Computed values

Within HSE06 on r2SCAN geometries, AlAs (F-43m) with Ge on 6.25% of the Al sites (1.4×10²¹ cm⁻³) (periodic array of neutral dopants, at the undoped r2SCAN lattice, no spin-orbit coupling) (remark: not checked against measurements) is found to have a calculated mean in-gap impurity-band position ⟨E_IB⟩ − E_VBM (majority spin) of 1.81 eV, a calculated low-energy edge of the spin-majority impurity band (IB) in the forbidden gap, measured from the VB top of 1.51 eV, a calculated energy above E_v of the top of the majority-spin impurity band in the band gap of 1.89 eV, an electron occupancy of the in-gap impurity band in the majority-spin channel of 98 %, a degree of localisation on Ge of the majority-spin impurity band in the gap of 30 % and a fraction of the majority-spin in-gap impurity band localized on the nearest neighbors of Ge of 42 %.
Within DFT (r2SCAN), an additional molybdenum atom in the amorphous Al2SiO5 matrix (charge +3, mean over cells' lowest sites) (remark: this method missed its lab check; a learned potential made the glass) is found to have a nearest-neighbour distance from Mo of 2.01 Å.
An O atom (bonded to 1 In and 3 Zn; 3.47 Å from the defect) at an O vacancy (charge +2; the missing O was bonded to 1 Ga and 3 Zn; nearest metals Zn at 2.3 Å, Zn at 2.5 Å, Zn at 2.6 Å, Ga at 2.8 Å and Zn at 3.2 Å) in amorphous In-Ga-Zn-O (In:Ga:Zn = 1:3:6) was studied in DFT (r2SCAN) (remark: such values missed their lab check; a learned potential made the glass; includes a lasting rearrangement of the glass), where its ¹⁷O quadrupole coupling constant (C_Q) equals 2.44 MHz and its quadrupolar asymmetry parameter η_Q equals 0.35.
Within DFT (r2SCAN), cubic rocksalt (B1) AlN with gallium and lutetium substituting 16.7% and 16.7% of the cations, respectively (stress-free, one quasi-random Al32Ga8Lu8N48 cell) (remark: the same calculation in r2SCAN+rVV10 missed its lab check) is found to have a relative energy with respect to the wurtzite phase of 409.1 meV per formula unit.
HF2⁻-induced splitting of the B–O bond in the borosilicate glass model B(OH)2-OSi(OH)3 under aqueous conditions (6 further explicit waters, etchant at 1 mol/L, associative path) was studied in ωB97M-V/SMD//B3LYP-D4 (remark: this method missed its lab check), where its electronic energy change on forming the reactant complex from the isolated reactants equals -57.6 kJ/mol, its electronic energy of TS1 (B–F bond formation) relative to the isolated reactants equals -34.6 kJ/mol, its electronic energy change from the separated reactants to the first intermediate (adduct) equals -66.4 kJ/mol, its second-step (H transfer) transition-state electronic energy relative to the reactants at infinite separation equals -49.3 kJ/mol, its electronic energy change on forming the second intermediate (an adduct) from the isolated reactants equals -49.4 kJ/mol and its ΔE_el of the B–O bond-breaking transition state TS3 vs. separated reactants equals -39.3 kJ/mol.
Within r2SCAN on HSE06 geometries, C(N)-V(N) in h-BN (#194) (at the measured lattice, charge +1, spin 1/2, about Cs symmetry, nucleus: N with 3 B at 1.41 to 1.47 Å, 2.48 Å from the atom with the most spin) is found to have a C_Q(¹⁴N) of -0.80 MHz and a net spin within the atom's Voronoi cell of 0.048 electrons.
Within DFT (r2SCAN), Ir at the Cu(111)/β-Si3N4(0001) coincidence interface (most stable site, one solute atom per 0.50 nm², matched at 9:1 surface cells, rotated by 0°, Si3N4 strained by -0.3% and -0.3%) (remark: an idealized interface, with no sites tried inside the Si3N4) is found to have a shortest Ir-N distance from the solute of 2.09 Å, a shortest Ir-Si distance from the solute of 2.36 Å, a shortest Ir-Cu distance from the solute of 2.48 Å, a Bader charge of the Ir solute of -0.73 e, a Hirshfeld magnetic moment of the Ir solute of 0.00 μB and an atomic volume of the Ir solute (Voronoi) of 12.6 Å³.
(0001)-oriented wurtzite Al0.86B0.14N between shorted (111)-oriented tungsten electrodes (8 cation planes thick, ordered alloy with zigzag chains of the rarer cation, bcc W strained to fit the film, abrupt single-domain model) was studied in PBEsol on r2SCAN+rVV10 geometries (remark: the same calculation in HSE06 missed its lab check), where its φ_Bn at the interface where P points from the electrode into the film equals 2.54 eV, its electron barrier height for polarization directed toward the interface equals 1.92 eV, its hole SBH at the interface on the tail side of the polarization vector equals 1.83 eV and its hole Schottky barrier height with polarization pointing toward the interface equals 2.45 eV.
A freestanding 1.9 nm thick membrane with (0001) surface orientation, made of VSi2 (vanadium silicide) (#180) (9 atomic layers) was studied in DFT (r2SCAN) (remark: this method missed its lab check on elements' work functions; magnetic here, unlike the bulk, perhaps spuriously), where its WF equals 4.06 eV.
Within HSE06 on r2SCAN geometries, an O atom (bonded to 1 In and 3 Zn; 3.38 Å from the defect) at an O vacancy holding one H (charge -1; as H on metal; the missing O was bonded to 1 In and 3 Zn; nearest metals In at 1.5 Å, Zn at 1.8 Å, Zn at 1.9 Å, Zn at 2.2 Å and In at 3.3 Å) in amorphous In-Zn-O with In:Zn = 1:3 (remark: such values missed their lab check; a learned potential made the glass; it may ionize in a larger cell; metals trap two of the electrons, and in HSE06 such forms are almost never as stable as charge +1; the sign means little, as η is near 1) is found to have a ¹⁷O quadrupole coupling constant (C_Q) of 2.86 MHz.
Within RPBE on rescaled r2SCAN geometries, a P(i) center in OsAl intermetallic (#221) (most stable site, P next to 2 Al and 4 Os, P taken from P2 gas) (remark: not checked against measurements) is found to have an energy of solution ΔE_sol (ZPE not included) of 2.81 eV and a zero-point-corrected dissolution energy (zero-point term from r²SCAN) of 2.88 eV.
acetylacetone (enol) adsorbed on hydroxylated MgO(111), with 13.1 bridging OH per nm² (coverage 1.09 per nm², intact) was studied in r2SCAN+rVV10 (remark: not checked against measurements; at best metastable, as a reacted form is lower in r2SCAN+rVV10), where its adsorption energy, defined as E(adsorbate/surface) − E(surface) − E(free adsorbate) equals -0.62 eV.
Within PBEsol on r2SCAN geometries, interstitial Fe in Ta2C (P-3m1) is found to have a Fe site moment, m(Fe) of 0.76 μB.
Within ωB97M-V/SMD//B3LYP-D4, cleavage of Ti-O in Ti(OH)3-OTi(OH)3 by HOOC-COOH in water, Ti(OH)3-OTi(OH)3 being a cluster model of TiO2 (3 further explicit waters, etchant at 1 mol/L, a path on which the metal first binds the new group) (remark: this method missed its lab check; no saddle was found, so a constrained structure stands in for it; includes the metal's uptake of water; the metal may hold too few waters; forms with a further bridge, which can be much lower, were left out) is found to have a Gibbs free energy change ΔG on going from the separated reactants to the second TS (Ti–O bond formation) at 25 °C of -8.3 kJ/mol.
An O atom (bonded to 2 In and 1 Zn; 3.02 Å from the defect) at an O vacancy with one H 3.9 Å away (charge -1; as H on metal; the missing O was bonded to 2 In and 1 Zn; the metals nearest to the vacant site are Ga at 1.1 Å, Zn at 1.8 Å, Zn at 2.0 Å, In at 3.3 Å and Zn at 3.4 Å) in amorphous In-Ga-Zn-O (In:Ga:Zn = 3:1:1) was studied in HSE06 on r2SCAN geometries (remark: such values missed their lab check; a learned potential made the glass; it may ionize in a larger cell; metals trap two of the electrons, and in HSE06 such forms are almost never as stable as charge +1; the sign means little, as η is near 1), where its ¹⁷O quadrupole coupling constant (C_Q) equals 4.99 MHz.
gaseous C10H16N2S4Te (SMILES S=C(S[Te]SC(=S)N1CCCC1)N1CCCC1) (from the crystal with space group P21/c, 4 formula units per primitive cell) was studied in rev-vdW-DF2, where its total dipole moment μ_tot equals 3.87 D and its mean Te-S bond length equals 2.562 Å.